With ωB97M-V/SMD//B3LYP-D4 with 12 explicit outer waters, we obtain for the reaction [MoO(O$_2$)$_2$(OH)(H$_2$O)]⁻ + H$_2$O$_2$ ⇌ [MoO(HO$_2$)(O$_2$)$_2$(H$_2$O)]⁻ + H$_2$O in aqueous solution (ligand, in any protonation state: peroxide) (remark: not checked against measurements, and ωB97M-V/SMD's mean absolute error on binding constants is 1.8 log units) a log_10 K (25 °C) of 1.8 and a ΔG° of reaction at 25 °C of -10.5 kJ mol⁻¹.

With RPBE on r2SCAN geometries, we obtain for Ti on Ta's site in amorphous Cu50Ta50 (mean over sites) (remark: not checked against measurements; a learned potential made the glass; only 2 sites gave a value; sites were chosen for an easy hop of the host's atom) an energy gained on bringing a Ta vacancy from far away to a neighbouring site of 0.12 eV and an energy barrier for hopping into an adjacent Ta vacancy of 0.20 eV.